compound	symmetry	system	theory	remark	result
Ba$_{2}$HfTe$_{4}$	Pbam	temperature: 900, bands: hse06, carriers: electrons, doping: 19	AMSET without the carriers' screening of phonons (r2SCAN's bands fitted to HSE06's, with spin-orbit coupling)	-	Seebeck coefficient calculated with AMSET at 900 K and an electron concentration of 10¹⁹ cm⁻³ -432 μV K⁻¹; n-type PF_max at 900 K calculated with AMSET 5.6 μW/(cm K²); (S²σ)_max along the best-performing axis (n-type, T = 900 K, AMSET) 16.8 μW/(cm K²); n-type power factor anisotropy at 900 K (AMSET, best-axis peak over worst-axis value at the same doping) 229.3; peak n-type ZT at 900 K with an assumed lattice thermal conductivity 0.40
PtGeSe	P2$_{1}$3	-	HSE06	-	calculated band gap E$_{g}$ 1.1 eV
Bi$_{6}$O$_{6}$TeCl$_{4}$	I4/mmm	-	r2SCAN with the gap of HSE06, with independent particles	-	thin-film extinction coefficient (k) at λ = 248 nm 1.49; real part of the film's complex refractive index at 248 nm 2.86
Ta$_{2}$W$_{2}$O$_{11}$	C2/m	-	r2SCAN+U	-	magnetization M 0.0 Bohr magnetons per atom
CuZn10Mn13Te24	C222	-	a learned potential, Reuss's bound at 300 K, on a structure that the potential relaxed and DFT didn't	-	Reuss bulk modulus at 300 K from a machine-learning interatomic potential 45.2 GPa
rock-salt LaP	Fm-3m	temperature: 900, bands: hse06, carriers: electrons, doping: 19	phonons at Γ and the response to a field (r2SCAN)	-	total (electronic + ionic) dielectric constant passed to AMSET 56.3; effective polar optical phonon energy 33 meV
NaPb2Mg2V3O12	I41/acd	-	r2SCAN+U	-	V/N 13 Å³ per atom
LaBiO$_{2}$S	Cmcm	-	r2SCAN with the gap of HSE06, with independent particles	-	thin-film extinction coefficient (k) at λ = 633 nm 0.00; real part of the film's complex refractive index at 633 nm 2.63
K12Pr10Se3S20	P2	-	HSE06	4f levels left out	calculated band gap E$_{g}$ 1.6 eV
ErWB$_{4}$	Cmmm	-	HSE06	4f levels left out	calculated band gap E$_{g}$ 0.0 eV
C$_{16}$H$_{20}$B$_{2}$N$_{2}$	P2$_{1}$/c	-	G0W0 with the Bethe-Salpeter equation (from r2SCAN)	-	energy of the lowest-lying direct excitonic state at the G₀W₀+BSE level 2.85 eV; calculated exciton binding energy included in the optical gap 0.81 eV
ErNiZnSi$_{2}$ (112) surface	I$\bar{4}$m2	no spin	r2SCAN	-	γ$_{surf}$ 1.5 J m⁻²
CdGeS$_{2}$ (11$\bar{2}$6) surface	R$\bar{3}$m	-	r2SCAN+rVV10	may be polar	γ$_{surf}$ 0.8 J m⁻²
Ba4In8AsP7	P3m1	start: r²SCAN, carriers: holes	G0W0 from r2SCAN, with spin-orbit coupling where it matters, at 300 K	-	DOS mass of holes m$_{dh}$ from G0W0 quasiparticle bands 0.25 m₀
iridium monoboride	F$\bar{4}$3m	-	HSEsol	-	calculated minimum vertical gap between the valence and conduction bands 0.53 eV; calculated band-gap energy (incl. SOC) 0.00 eV; mass density 13.45 g cm⁻³; energy relative to the most stable decomposition products 414 meV per atom
L10 CoNi	-	-	r2SCAN	-	V/N 11 Å³ per atom
ScHfInN	P$\bar{3}$m1	-	PBEsol	-	E$_{form}$ -1.2 eV per atom
RuVO$_{4}$	P2$_{1}$/c	-	r2SCAN	-	mass density 5.95 g cm⁻³; energy relative to the most stable decomposition products -17 meV per atom; atomisation energy per atom 5.65 eV per atom; DOS at the Fermi level 0.22 per eV per atom
PbGe$_{5}$O$_{12}$	P2	-	r2SCAN	-	calculated band gap E$_{g}$ 1.4 eV
MgSe$_{2}$	Pnnm	-	r2SCAN+rVV10	-	V/N 23 Å³ per atom
(NO)(B$_{2}$F$_{7}$)	P2$_{1}$	(011) face	r2SCAN+rVV10	may be polar	γ$_{surf}$ 0.3 J m⁻²
ZnGa$_{2}$ON$_{2}$	P3m1	-	r2SCAN	-	V/N 12 Å³ per atom
Rb2Ba4Sn7Sb2O24	P-1	-	r2SCAN	-	magnetization M 0.0 Bohr magnetons per atom
Cs$_{2}$TlP$_{7}$	Cm	-	DD-r2SCANH with spin-orbit coupling	-	calculated band gap E$_{g}$ 2.7 eV
CsAl5S8	I-4m2	-	r2SCAN	-	V/N 23 Å³ per atom
Sc6Si10O29	P-1	-	r2SCAN	-	V/N 11 Å³ per atom
ZrTe	P-6m2	-	r2SCAN	-	magnetization M 0.0 Bohr magnetons per atom
Sc$_{2}$SnSe$_{4}$	R$\bar{3}$m	-	r2SCAN+rVV10	-	bulk modulus B 38 GPa
Ta$_{13}$Nb$_{2}$	P4$_{2}$/mnm	-	PBEsol	-	mass density 15.54 g cm⁻³; energy relative to the most stable decomposition products 25 meV per atom; DOS at the Fermi level 0.89 per eV per atom
CuAl$_{2}$AsSe$_{2}$	I$\bar{4}$m2	-	HSE06	-	double refraction at 248 nm calculated from HSE06 hybrid-functional bands 0.022; n(248 nm, HSE06) 3.48
TlCuO	Cccm	-	r2SCAN+U	-	E$_{form}$ -0.6 eV per atom
Rh$_{2}$Zn$_{3}$	I4/mmm	-	r2SCAN	-	bulk modulus B 167 GPa